First-principles data

Calculations on the (001) face of InSeO3F (P-1) (6.5 Å thick film) with vdW-DF3-opt1 yield an E_vac − E_CBM of 3.87 eV.
Calculations on the (010) surface of Hf2N2O (P21/m) (6.8 Å film) with HISS yield an E_vac − E_CBM of 1.74 eV.
With HSE06+D3(BJ), we obtain for an ultrathin sheet of ordered BiOBr0.5I0.5 (P4mm) (number of layers: 2) (remark: doubtful) an E_vac − E_CBM of 4.86 eV.
With DFT-r2SCAN, we obtain for the (100) surface of CsCdInP2 (C2/m) (6.8 Å film) an E_vac − E_CBM of 2.35 eV.
With DFT (LDA), we obtain for the (11-20) face of LaAgSeTe (R-3m) (7.1 Å thick film) an E_vac − E_CBM of 3.42 eV.
Calculations on the (100) face of ordered CdS0.2Te0.8 (Imm2) (6.7 Å thick film) with WC yield an E_vac − E_CBM of 3.84 eV.
Calculations on the (110) face of Sr2HgAsSb (Cmc2_1) (8.8 Å thick film) with DFT-HSE06 yield an E_vac − E_CBM of 2.09 eV.
With DFT-r2SCAN, we obtain for the (11-20) face of CdIn4As4Se (R3m) (6.5 Å thick film) an E_vac − E_CBM of 4.33 eV.
With DFT-PBEsol, we obtain for the (100) face of BaZnO2 (barium zinc oxide) (Pnma) (6.0 Å thick film) an E_vac − E_CBM of 1.73 eV.
With WC, we obtain for the (11-20) face of RbSbTe2 (R3m) (4.4 Å thick film) an E_vac − E_CBM of 2.35 eV.
Calculations on the (11-20) face of ZrTa2SiC4 (P3m1) (5.0 Å thick film) with DFT-r2SCAN yield an E_vac − E_CBM of 3.54 eV.
With optPBE-vdW, we obtain for an ultrathin sheet of NiO2 (nickel(IV) oxide) (P6_3mc) (number of layers: 3) an E_vac − E_CBM of 7.37 eV.
With HISS, we obtain for the (110) face of LaCuO3 (Pbcm) (7.6 Å thick film) an E_vac − E_CBM of 3.05 eV.
Calculations on the (100) face of Ba2ZnAsSb (P2_1/m) (14.9 Å thick film) with DFT (LDA) yield an E_vac − E_CBM of 2.82 eV.
With DFT-PBEsol, we obtain for the (100) face of ordered Mg0.4Cd0.6Se0.4Te0.6 (Imm2) (4.5 Å thick film) an E_vac − E_CBM of 3.70 eV.
With HISS, we obtain for the (001) face of ThCrS3 (Pnma) (8.8 Å thick film) (remark: not the ground state; doubtful) an E_vac − E_CBM of 3.64 eV.
With r2SCAN+rVV10, we obtain for an ultrathin sheet of SiBiTe3 (P-31m) (number of layers: 1) an E_vac − E_CBM of 3.81 eV.
With BLYP, we obtain for the (001) face of CsAlTe2 (C2/c) (11.9 Å thick film) an E_vac − E_CBM of 1.98 eV.
With DFT-r2SCAN, we obtain for the (001) face of PbFCl-type NdSF (13.6 Å thick film) (remark: doubtful: the cell isn't fully relaxed) an E_vac − E_CBM of 5.49 eV.
Calculations on the (10-11) surface of KNbO3 (R-3) (9.1 Å film) with HSEsol yield an E_vac − E_CBM of 1.50 eV.
Calculations on the (010) face of Cd2ZnSe3 (Imm2) (18.9 Å thick film) with HSE12 yield an E_vac − E_CBM of 4.11 eV.
Calculations on the (010) surface of AgInSeTe (Cc) (13.3 Å film) with DFT-HSE06 yield an E_vac − E_CBM of 4.24 eV.
With rev-vdW-DF2, we obtain for the (010) face of CsPdBr3 (C2/m) (21.4 Å thick film) an E_vac − E_CBM of 4.88 eV.
With DFT (LDA), we obtain for an ultrathin sheet of ordered GaSe0.5S0.5 (R3m) (number of layers: 2) (remark: doubtful) an E_vac − E_CBM of 3.93 eV.
Calculations on the (10-10) surface of CdCo2F6 (P-31m) (13.4 Å film) with HISS yield an E_vac − E_CBM of 2.92 eV.
With DFT-r2SCAN, we obtain for the (100) face of SnGe2 (I-4m2) (8.4-Å-thick slab passivated with hydrogen) an E_vac − E_CBM of 3.84 eV.
With DFT-HSE06, we obtain for the (010) face of TiSi2C3 (Imm2) (9.6 Å thick film) an E_vac − E_CBM of 5.08 eV.
With rVV10, we obtain for an ultrathin sheet of AlPSiS (P3m1) (number of layers: 2) (remark: doubtful) an E_vac − E_CBM of 5.04 eV.
With HISS, we obtain for the (110) face of chalcopyrite CuBSe2 (I-42d) (9.3 Å thick film) an E_vac − E_CBM of 3.57 eV.
With DFT-HSE06, we obtain for the (010) surface of BeHgS2 (Pmn21) (15.3 Å film) an E_vac − E_CBM of 3.81 eV.
With DFT-PBEsol, we obtain for the (11-20) face of ordered Mg0.2Zn0.8S0.8Te0.2 (R3m) (7.9 Å thick film) an E_vac − E_CBM of 3.47 eV.
With DFT-PBEsol, we obtain for the (10-11) face of NiSnO3 (nickel(II) stannate) (R-3) (8.6 Å thick film) an E_vac − E_CBM of 5.69 eV.